Simulation summary

monoclinic hafnium oxide, tantalum at an interstitial site, in its lowest form at each charge / DFT-r2SCAN (remark: the supercell may bias an open shell's anisotropy; not checked against measurements) / slope of the defect formation energy versus biaxial strain in the (001) plane (tensile positive) for charge state 0: -248 meV/% / formation energy change per unit tensile strain under [100] uniaxial stress, defect charge 0: -115 meV/%